Simulation summary

a-HfO$_2$ at 6.7 OH nm⁻² with surface-bound O-MoH(C$_5$H$_5$)$_2$* from the Cp2MoH2 + O-H* step with H$_2$ elimination, reaction MoH(C5H5)2* + H2 → MoH2(C5H5)2* + H* (with that H on an atom that held the fragment), lateral cell area: 1.19 nm²; HSE06-D3(BJ)//r2SCAN+rVV10 (remark: not checked against measurements; a product has no bond to the surface, and might desorb; one patch of a glass that a learned potential made; other bonds change too); ΔE, separated reactants → adsorbed products: -1.32 eV